Calculated properties

With r2SCAN, we obtain for LaMg3NiIn in Cmcm a magnetization M of 0.0 μB/atom.

As measured, YbIn2Te4 (hexagonal) has a density of 6.6 g/cm³ (directly measured density). With r²SCAN+rVV10, we obtain for YbIn2Te4 in Cccm a ρ_calc of 6.53 g/cm3, a cohesive energy per atom of 3.29 eV per atom and a DOS at the Fermi level of 0.54 per eV per atom.

Calculations on half-Heusler ZrNiSn in F-43m with r2SCAN yield a magnetization M of 0.0 μB/atom.

Calculations on CH3NH3SnI3 in Pm with r²SCAN+rVV10 yield a magnetization M of 0.0 μB/atom.

When WCoB (Pnma) is measured, the density is 13.69 g/cm³. With r2SCAN, we obtain for WCoB in Pnma a ρ_calc of 13.94 g/cm3, a formation energy with respect to competing phases of -17 meV per atom, a cohesive energy per atom of 6.65 eV per atom and a DOS at the Fermi level of 0.20 per eV per atom.

Calculations on TiBeC in P-6m2 with r2SCAN yield a ρ_calc of 4.42 g/cm3, a formation energy with respect to competing phases of 6 meV per atom, a cohesive energy per atom of 6.04 eV per atom and a DOS at the Fermi level of 0.07 per eV per atom.

Calculations on Rb3SbCl6 in Fm-3m with r²SCAN+rVV10 yield a ρ_calc of 2.72 g/cm3 and a cohesive energy per atom of 3.08 eV per atom.

Calculations on NaCa4 in P63/mmc with r2SCAN yield a magnetization M of 0.0 μB/atom.

With r²SCAN with the coupling to phonons, we obtain for ScZr in P4/mmm a γ (r2SCAN) of 10.21 mJ/(mol K²).

Calculations on Li3Be2(N3)N2 in Pc with r2SCAN yield a cell volume per atom of 10 Å³/atom.

Calculations on Ti2WB4 in Imm2 with r2SCAN yield a ρ_calc of 8.06 g/cm3, a formation energy with respect to competing phases of 23 meV per atom, a cohesive energy per atom of 6.95 eV per atom and a DOS at the Fermi level of 0.11 per eV per atom.

With r²SCAN+rVV10, we obtain for La2Os2I in P6_3/mmc a ρ_calc of 9.10 g/cm3, a cohesive energy per atom of 6.08 eV per atom and a DOS at the Fermi level of 1.162 per eV per atom.